Task: estimate the HSE06 result for ordered In0.5Ga0.5P (P3m1, no. 156) (2/2 SL).
Answer: bulk modulus 75 GPa